First-principles data

Q: What does transition-state theory on r²SCAN+rVV10 give for the reaction Ru(EtCp)2 → C14H17Ru* + H* (by C-H scission; Ru(EtCp)2 = bis(ethylcyclopentadienyl)ruthenium) at a full inhibitor layer of butylphosphonic acid (bound by BuPO3H2 → PC4H10O3* + ½ H2; 5.4 per nm²), less one molecule per cell, on bare Cu(111) (1.48 nm² cell, gas at 10 Pa) (remark: not checked against measurements; an unconfirmed saddle; the inhibitors move aside, over an unknown barrier; the reference layer relaxed to a lower form; with estimated vibrations)?
A: The Arrhenius activation energy of the reaction from the adsorbed state (250 °C) is 2.47 eV, the log10 of the prefactor of the reaction from the adsorbed state in s⁻¹ (250 °C) is 13.9, the log10 of the rate constant of the reaction from the adsorbed state in s⁻¹ (250 °C) is -9.9, the log10 of the reverse rate constant in s⁻¹ (250 °C) is 9.3 and the log10 of the reaction probability per collision (250 °C) is -24.1.

Q: What does HSE06+D3(BJ)//r²SCAN+rVV10 give for a single Mg adatom on bare α-quartz SiO2(0001), closed by siloxane bridges (remark: the same calculation in r2SCAN+rVV10 missed its lab check on metal adatoms)?
A: The adsorption energy from the free atom (negative if bound) is -0.256 eV.

Task: estimate the rev-vdW-DF2 result for AlH2(CH3O)* → AlH(CH3O)* + H* on the Al-terminated Al3Ta(110) surface (remark: this method missed its lab check; the top lies below the separated reactants or products).
Answer: activation barrier from the adsorbed reactant 0.48 eV and energy of the transition state relative to the gas-phase reactant -2.01 eV

Q: What does r²SCAN+rVV10//rev-vdW-DF2 give for the elementary step MoI* + H* → Mo* + HI* on Mo3Si(110) with Si termination (remark: the same calculation in rev-vdW-DF2 missed its lab check; probably too high; no saddle, and the path may rise further)?
A: The energy of the proposed path's top above the separately adsorbed reactants is 2.03 eV.

Q: What does r²SCAN give for amorphous Y2Si2O7 with one added Cu atom (charge state q = +2, electron chemical potential at midgap, average over the cells' most stable sites) (remark: not checked against measurements; a learned potential made the glass; the glass settled further in some cells)?
A: The solution energy (against bulk Cu) is 2.18 eV and the solution energy (against a free Cu atom) is -1.72 eV.

Q: What does DD-RSH-CAM give for interstitial nickel (Ni_i) in AlN (remark: a lower state may be missing; less sure for a partly filled d or f shell; this method missed its lab check)?
A: The transition level above valence band (+2/+1) is 3.25 eV, the transition level below conduction band (+2/+1) is 3.14 eV, the transition level above valence band (+1/0) is 4.96 eV and the transition level below conduction band (+1/0) is 1.44 eV.

Task: estimate the HSE06 (relaxed in HSE06) result for H interstitial in 10:1:1 (In:Ga:Zn) amorphous In-Ga-Zn oxide (EF − E_CBM = 0, Δμ = 0 with respect to ½H2) (remark: a learned potential made the glass; not checked against measurements; some of its traps are shallow in r2SCAN, and may ionise in a larger cell).
Answer: standard deviation over sites of the formation energy (charge -1) 0.52 eV

Task: estimate the harmonic transition-state theory on rev-vdW-DF2 result for the decomposition of surface-bound AlF2 to surface-bound AlF and fluorine adatom on Rh(211) (remark: this method missed its lab check on barriers).
Answer: log10 of the forward rate constant in s⁻¹ (200 °C) 4.7, log10 of the forward rate constant in s⁻¹ (300 °C) 6.1, log10 of the forward rate constant in s⁻¹ (400 °C) 7.1 and log10 of the backward rate constant in s⁻¹ (300 °C, per site at unit coverages) 9.0